Calculated properties

When the reaction Ru(acac)2(CO)2 → Ru(acac)2(CO)* + CO (Ru(acac)2(CO)2 = bis(acetylacetonato)dicarbonylruthenium) at a full inhibitor layer of (dimethylamino)trimethylsilane (bound by SiMe3(NMe2) + H* → SiC3H9* + C2H7N; 0.7 per nm²) on methylated a-SiO2 representing SiOCH, with surface densities of 2.8 nm⁻² for Si-CH3 and 1.4 nm⁻² for OH (lateral cell area: 1.45 nm²) is calculated with rev-vdW-DF2//r²SCAN+rVV10 (remark: not checked against measurements; one patch of a glass that a learned potential made; the slab may have a lower form), the apparent barrier (transition state vs. separated reactants) is 1.36 eV, the activation barrier from the adsorbed state is 2.27 eV, the ΔE_TS = E_TS(with inhibitor) − E_TS(without inhibitor), best site on each surface is 0.45 eV, the ΔE, separated reactants → adsorbed products is 1.25 eV and the overall reaction energy, separated reactants to separated products is 1.45 eV.
When the reaction Hf(NMe2)4 → Hf(NMe2)3* + NMe2* (Hf(NMe2)4 = tetrakis(dimethylamido)hafnium) at a full inhibitor layer of butyl(dimethylamino)dimethylsilane (bound by SiMe2(nBu)(NMe2) → SiC8H20N* + ½ H2; 1.3 per nm²) on clean Cu(111) (lateral cell area: 1.48 nm²) is calculated with optB88-vdW//r²SCAN+rVV10 (remark: not checked against measurements; an unconfirmed saddle; the inhibitors move aside, over an unknown barrier), the apparent barrier (transition state vs. separated reactants) is 0.04 eV and the activation barrier from the adsorbed state is 1.13 eV.